Simulation summary

[r2SCAN meta-GGA] baddeleyite-type hafnium dioxide, complex of a C substitutional on O and a Ca substitutional on Hf, +2 charge state, on the oxygen site with 3 hafnium neighbors between 2.04 and 2.14 Å (remark: such values missed their lab check): initial-state O 1s core-level binding-energy shift relative to the perfect crystal (single atom 3.2 Å from the defect center, lower value of the 2 inequivalent sites at that distance) = -0.20 eV, O 1s BE shift vs. defect-free bulk in the initial-state approximation (single atom 3.2 Å from the defect centre, higher-valued of 2 environments at this distance) = 0.69 eV, initial-state O 1s core-level binding energy shift relative to the pristine crystal for an atom 3.3 Å from the defect center = 0.58 eV, initial-state O 1s core-level binding energy shift relative to the pristine crystal for an atom 3.5 Å from the defect center = 0.53 eV, initial-state O 1s core-level binding energy shift relative to the pristine crystal for an atom 3.7 Å from the defect center = 0.01 eV, initial-state O 1s core-level binding energy shift relative to the pristine crystal for an atom 3.9 Å from the defect center = 0.71 eV